Simulation summary

Task: estimate the r2SCAN, from the optical spectrum result for Zr2Mo2C3 (space group C2/m, no. 12).
Answer: Drude plasma energy ħω_p 4.01 eV

Task: estimate the r2SCAN result for SrPtGe (space group P2_13, no. 198).
Answer: mean imaginary relative permittivity ε″ due to interband transitions in the 800–2500 nm range 22.8, volume-normalized absorption cross-section of a small spherical particle in water, averaged over λ = 700–1350 nm 6.1 μm² per μm³ and volume-normalized absorption cross-section of a small spherical particle in water, averaged over λ = 400–700 nm 17.8 μm² per μm³